## Na2TlFeO4 (space group P2/m), Sn substituting for Tl, 1 in 4
r2SCAN results
lattice constant a: 5.542 Å
unit cell dimension b: 3.197 Å
lattice parameter c: 5.700 Å
avg. dopant–NN distance (6 neighbors): 2.095 Å
volume change per atom: -0.805 %